DFT results

Within r²SCAN, Li7Ba2Au (R3m) is found to have a mass density of 2.98 g/cm^3, a decomposition energy (negative if stable) of 31 meV atom⁻¹, an atomisation energy per atom of 1.99 eV atom⁻¹ and a density of states at the Fermi level of 0.61 per eV per atom.